[r2SCAN] interstitial O in amorphous InGaZnO4 (cooled at 270 K/ps), at a site where it rests at charge 0 as a peroxide ion, with O bonded to Zn at 1.91 Å, Ga at 2.05 Å, and O bonded to Ga at 1.98 Å, Zn at 1.99 Å (remark: a learned potential made the glass; not checked against measurements, and a related check on crystals missed; one site in one model): ε(0/2−) − Ev = 0.45 eV
[a mean-field microkinetic model on r2SCAN+rVV10//rev-vdW-DF2 (worse than guessing on published processes)] thermal ALD of RuSi on Ru/Si-terminated CsCl-type RuSi(110) from Ru(acac)2(CO)2, then SiH3N(CH3)2, doses: 10 Pa for 2 s then 100 Pa for 10 s, with 5 s purges, acac: acetylacetonate (remark: this model missed its lab check; the model has no sink for the precursor's carbon, so any that stays limits growth; saturation is unsure, as dense layers rebuild the surface; no growth of RuSi, with solid SiO2 favoured; that may be false, as this functional puts deposition too far uphill): net per-cycle Ru growth at 200 °C = 0.00 atoms/nm², net per-cycle Si growth at 200 °C = 0.00 atoms/nm², net per-cycle Ru growth at 300 °C = 0.00 atoms/nm², net per-cycle Si growth at 300 °C = 0.00 atoms/nm²